First-principles data

r²SCAN predicts that the (01-15) surface of Sb8Se3 (R-3m) has a surface energy of 0.31 J/m².

HSE06 gives K2SiN2 (Ibam) a computed least direct gap of 3.52 eV.